compound  system  functional  intrinsic atomic orbital charge on In [e]  mean intrinsic atomic orbital charge per acetylacetonate ligand [e]  mean intrinsic atomic orbital charge per water ligand [e]  intrinsic atomic orbital charge on the most positive H [e]
aqueous [In(C5H7O2)2(H2O)2]⁺  octahedral, singlet, ligand bound by 4 carbonyl O; ligand, in any protonation state: acetylacetonate  ωB97M-V/SMD//B3LYP-D4 with no outer waters  1.60  -0.47  0.17  0.440